Simulation summary

DFT-r2SCAN gives Ru at the Σ3 (111)[1-10] symmetric tilt grain boundary in bcc W (substituting for W 2.0 Å from the boundary plane, one solute atom per 0.70 nm²) (remark: this method missed its lab check) a segregation energy from a substitutional site in bulk W (negative if bound) of -0.86 eV.